Computed values

At the r²SCAN level, orthorhombic Ni5ScGe2 (Immm) shows a (ρλ)_max (worst transport axis) of 22.0 ×10⁻¹⁶ Ω m².
According to r²SCAN, orthorhombic Ga10Si2O19 (Cmc2_1) has an electron density-of-states effective mass of 0.34 m₀, a conduction band effective density of states Nc at 300 K of 5e+18 cm^-3, an energy difference between the first and second conduction bands of 0.82 eV, an effective hole mass of 22 m₀, a density-of-states mass md* for holes of 12 m₀ and a valence band effective density of states Nv at 300 K of 1e+21 cm^-3.
At the r²SCAN+U+rVV10 shifted to the HSE06 gap level, monoclinic NH4VO(PO4)·H2O (P2_1) shows a static index of refraction (electronic only) of 1.68, a high-frequency relative permittivity of 2.82, an index of refraction n for 589 nm light of 1.70, a birefringence Δn at long wavelengths of 0.151, a birefringence (λ = 589 nm) of 0.162 and an Abbe number Vd of 44.
At the r²SCAN level, trigonal TaRu3Ca2Ba6O18 (P3m1) shows a zz component of the Ta electric-field-gradient tensor in its principal axis system of 6.38 ×10²¹ V/m², an EFG asymmetry parameter η at the Ta site of 0.02, a Ta quadrupolar coupling constant CQ (absolute value) of 489 MHz and a highest NQR transition frequency for Ta of 105 MHz.
According to r²SCAN+U, monoclinic Ba2NpO10P2 (C2/m) has an E_f of -3.08 eV atom⁻¹.
At the r²SCAN+rVV10 level, tetragonal ErDyO2Br2 (P4mm) shows a valence-band hole effective mass within the ab plane of 2.2 m₀ and a hole mass parallel to the c-axis of 1.1 m₀.
At the r²SCAN level, monoclinic Zn6Au2Ag (C2/m) shows a mean Bader effective charge QB of Ag of -0.42 e, a mean Bader effective charge QB of Au of -0.81 e and a mean Bader effective charge QB of Zn of 0.34 e.
According to r²SCAN, tetragonal Al4GaAg3Ca2 (P-4m2) has a 4d-projected electron count per Ag site in the occupied bands of 9.7, a DOS-weighted average of E − EF over occupied Ag 4d states of -5.66 eV, a 4s-projected electron count per Ga site in the occupied bands of 1.1, a DOS-weighted average of E − EF over occupied Ga 4s states of -6.74 eV, a 4p-projected electron count per Ga site in the occupied bands of 2.6 and a DOS-weighted average of E − EF over occupied Ga 4p states of -3.19 eV.
According to r²SCAN, Ca3(AsO4)2 (R-3m) has a volume per atom of 12.5 Å3/atom.
At the r²SCAN+U level, orthorhombic Fe4O21As3 (Cmm2) shows a mean Bader effective charge QB of Fe of 1.94 e, a mean Bader effective charge QB of As of 2.90 e and a mean Bader effective charge QB of O of -0.78 e.
At the r²SCAN level, monoclinic FeY3Si3 (C2/m) shows a stiffness coefficient c46 of 3.9 GPa.
At the r²SCAN+rVV10 shifted to the HSE06 gap level, tetragonal AgBaAs (I4_1md) shows a theoretical E_onset − Eg of 0.17 eV, a photon energy hν at the 10 per micron onset of direct absorption of 1.73 eV, an α_direct at λ = 589 nm of 25 per μm and a theoretical maximum power conversion efficiency of a 0.5 μm thick solar cell from direct absorption of 15.0 %.
According to r²SCAN, tetragonal Au9MnMg2 (P4/mmm) has a Fermi-level DOS projected onto Mn 3d orbitals (per eV per Mn atom) of 0.30 and a Fermi-level DOS projected onto Au 5d orbitals (per eV per Au atom) of 0.092.
According to r²SCAN+rVV10, orthorhombic Zn3Fr2S4 (Ibam) has a 3d-projected electron count per Zn site in the occupied bands of 10, a band center ε_3d − E_VBM of occupied Zn states of -5.84 eV, a 3p-projected electron count per S site in the occupied bands of 5.3 and a band center ε_3p − E_VBM of occupied S states of -1.79 eV.
At the r²SCAN level, monoclinic Ta2Ti4C5 (C2/m) shows an average Bader volume per Ti atom of 9.1 Å³, an average Bader volume per Ta atom of 13.3 Å³ and an average Bader volume per C atom of 12.6 Å³.
According to r²SCAN, tetragonal In4Au4Ba (P4_2/nmc) has an average Bader volume per Ba atom of 29.2 Å³, an average Bader volume per Au atom of 27.2 Å³ and an average Bader volume per In atom of 20.9 Å³.
At the r²SCAN level, orthorhombic Rh4Mn3Mg (Pmmm) shows a theoretical band gap of 0.00 eV.
According to r²SCAN+rVV10, monoclinic SnMgPb2Cl8 (P2/m) has an energy above hull (E_hull) of 76 meV per atom, an E_coh of 3.35 eV atom⁻¹, a mass density of 4.10 g/cc and a formation enthalpy with spin-orbit coupling of -1.462 eV atom⁻¹.
At the r²SCAN level, orthorhombic GaNb3Si (Cmmm) shows a shear modulus μ of 116 GPa, a Young modulus of 289 GPa, a transverse contraction ratio of 0.25, a mass density of 7.67 g/cc, a K of 190 GPa and a universal anisotropy index (5G_V/GR + KV/KR − 6) of 0.11.
At the r²SCAN level, tetragonal In5RuY (P4/mmm) shows a CIELAB lightness L* of 78, a CIELAB a* of 0.00, a CIE b* of -4 and a CIELAB chroma C* of 4.
According to r²SCAN+rVV10, monoclinic SrGeAs2 (C2/c) has a theoretical direct gap Eg^dir of 0.82 eV.
At the r²SCAN+rVV10 level, Ca8Sb5S (I-4) shows a 5s-projected electron count per Sb site in the occupied bands of 1.8, a DOS-weighted average of E − EF over occupied Sb 5s states of -8.29 eV, a 5p-projected electron count per Sb site in the occupied bands of 4.8, a DOS-weighted average of E − EF over occupied Sb 5p states of -1.34 eV, a 3p-projected electron count per S site in the occupied bands of 5.4 and a DOS-weighted average of E − EF over occupied S 3p states of -3.01 eV.
At the r²SCAN level, the Mössbauer signal from 193Ir nuclei in hexagonal Zn3Ir2RhY3 (P-62m) shows a δIS (Ir, rel. to Ir metal) of 2.10 mm/s.
At the r²SCAN shifted to the HSE06 gap level, BaNbVO6 (P3) shows a refractive index at 589 nm (E ⊥ c) of 2.23 and a refractive index along the c axis at 589 nm of 1.98.
According to r²SCAN+rVV10, rhombohedral VU3Tl3Se8 (R-3m) has a closest V–Se contact distance of 2.72 angstrom, a closest U–Se contact distance of 2.85 angstrom and a closest Tl–Se contact distance of 3.25 angstrom.
At the r²SCAN level, trigonal lutetium fluoride (P-3m1) shows a mean Bader effective charge QB of Lu of 2.40 e and a mean Bader effective charge QB of F of -0.80 e.
According to r²SCAN+rVV10, C17H18BrO2P (P-1) has a closest H–O contact distance of 0.98 angstrom, a closest C–H contact distance of 1.08 angstrom, a shortest C–C bond length of 1.33 angstrom, a closest C–O contact distance of 1.42 angstrom, a closest P–O contact distance of 1.50 angstrom and a closest C–Br contact distance of 1.93 angstrom.
According to r²SCAN, cubic In5AgO8 (F-43m) has an imaginary dielectric function ε2 (interband only) at 0.5 eV of 5.4, an imaginary dielectric function ε2 (interband only) at 0.75 eV of 1.7, an imaginary dielectric function ε2 (interband only) at 1 eV of 0.95, an imaginary dielectric function ε2 (interband only) at 1.25 eV of 0.65, an imaginary dielectric function ε2 (interband only) at 1.5 eV of 0.50 and an imaginary dielectric function ε2 (interband only) at 2 eV of 0.32.
According to r²SCAN, orthorhombic RuHfSc (Amm2) has a plasma frequency ωp of 3.84 eV, a vF,rms of 4.24 ×10⁵ m/s, a ρ0λ product of 14.9 ×10⁻¹⁶ Ω m², a min. plasma freq. of 3.19 eV, a largest intraband plasma frequency of 4.33 eV and a ρλ product along the best axis of 11.4 ×10⁻¹⁶ Ω m².
According to r²SCAN, orthorhombic UNa2TeO7 (Ama2) has a 6d-projected electron count per U site in the occupied bands of 1.7, a band center ε_6d − E_VBM of occupied U states of -3.45 eV, a 5f-projected electron count per U site in the occupied bands of 2.5, a band center ε_5f − E_VBM of occupied U states of -1.91 eV, a 5s-projected electron count per Te site in the occupied bands of 0.7 and a band center ε_5s − E_VBM of occupied Te states of -9.38 eV.
At the r²SCAN level, rhombohedral Zn7Cu2Ca3 (R-3m) shows a closest Cu–Zn contact distance of 2.54 angstrom, a shortest Zn–Zn bond length of 2.69 angstrom, a closest Ca–Cu contact distance of 3.11 angstrom and a closest Ca–Zn contact distance of 3.16 angstrom.
According to r²SCAN+rVV10, monoclinic RhPd2Te6 (C2/m) has a closest Rh–Te contact distance of 2.66 angstrom and a closest Pd–Te contact distance of 2.69 angstrom.